Simulation summary

Compound & Space group & Functional & Formation energy [eV per atom] \\
\hline
L12 Al$_3$Lu & - & r²SCAN & -0.4 \\
TaCoTe$_2$ & P2$_1$/c, no. 14 & r²SCAN & -0.3 \\